InGaZnO4 (R3m) with P on 11.1% of the Zn sites (1.4×10²¹ cm⁻³), crystal with Ga and Zn in separate layers, periodic array of neutral dopants, at the undoped r2SCAN lattice, site symmetry m, no spin-orbit coupling by TASK on r2SCAN geometries (remark: not checked against measurements; the host is distorted throughout the cell; another form is close in energy, and other methods may prefer it; one dopant per cell can't show mixed charge states) => number of delocalised electrons contributed per dopant 1